With HSE06, we obtain for chlorine substituting for carbon adjacent to vanadium substituting for silicon in 4H-SiC (4H polytype, charge +2, spin 1, on the quasi-cubic site of C and the quasi-cubic site of Si, about C3v symmetry, nucleus: Si with 4 C at 1.89 to 1.96 Å, 4.37 Å from the atom with the most spin) (remark: the isotropic part lacks core polarization) an isotropic ²⁹Si hyperfine parameter A_iso of 2.34 MHz and an anisotropic ²⁹Si hyperfine constant b (A∥ = a + 2b) of 0.26 MHz. Calculations on silver at a substitutional site in Si-I (charge +1, spin 1, about Cs symmetry, nucleus: Si with 3 Si at 2.33 to 2.36 Å and 1 Ag at 2.47 Å, 4.12 Å from the atom with the most spin, mean of 2 alike) with PBEsol on HSE06 geometries (remark: the ground state is unsure; the isotropic part lacks core polarization) yield an isotropic ²⁹Si hyperfine parameter A_iso of -32.5 MHz and an anisotropic ²⁹Si hyperfine constant b (A∥ = a + 2b) of -12.3 MHz. Calculations on lead substituting for silicon in β-Si3N4 (charge -1, spin 1/2, about Cs symmetry, nucleus: Si with 4 N at 1.70 to 1.73 Å, 5.89 Å from the atom with the most spin, mean of 2 alike) with HSE06 (remark: this charge is never the stable one; the isotropic part lacks core polarization) yield an isotropic ²⁹Si hyperfine parameter A_iso of -9.48 MHz and an anisotropic ²⁹Si hyperfine constant b (A∥ = a + 2b) of -0.47 MHz.